DFT results

1. InGaZnO<sub>4</sub> in a low-density amorphous state at 5.24 g/cm³, In atom (neighbours O at 2.02, 2.04, 2.12 and 2.13 Å; nearest metal Ga at 3.17 Å; 2.48 Å from the defect) at an O vacancy (charge +2; the missing O was bonded to 1 In, 2 Ga and 1 Zn; nearest metals Ga at 1.9 Å, Ga at 2.0 Å, Zn at 2.1 Å, In at 2.5 Å and Zn at 3.7 Å): LAK ΔSCF on r2SCAN geometries (remark: not checked against measurements; a learned potential made the glass; includes a lasting rearrangement of the glass; without the cell's charged background, about 0.2 eV higher per unit of positive charge) In 3d core-level binding energy shift relative to the In average in the defect-free film 0.55 eV